Calculated properties

PtFe₂Pd in P4/mmm by HSE06 (remark: doubtful: the cell and its end members may not have kept one structure) -> alloy formation enthalpy from the Pm3̄m parent compounds PtPd₃ and PtFe₃ -254.8 meV per atom